Task: estimate the r²SCAN ΔSCF on r²SCAN+rVV10 geometries result for a surface Mo atom (bonded to H and 10 Mo, and to Si of the adsorbate; level with the adsorbate-free surface's top heavy atom; one of 2 alike) beside reacted SiH3 (split into SiH (on Mo) and 2 × H (on Mo)) on bare Mo(110) (coverage 0.89 per nm²) (remark: its lab check passed, but had no case like this; other products may be lower).
Answer: Mo 3d5/2 binding energy (referenced to the Fermi level, calibrated to one measured line) 227.70 eV, Mo 3d5/2 binding energy shift relative to the substrate peak -0.20 eV, Mo 3d5/2 XPS shift due to initial-state effects, measured from the substrate's own peak -0.13 eV and final-state relaxation term in BE(Mo 3d5/2) − BE(substrate Mo 3d5/2) -0.07 eV